Computed values

Task: estimate the DFT-PBE result for Ga5AlP5As (Cm) (at 1 GPa).
Answer: theoretical bandgap energy 0.6 eV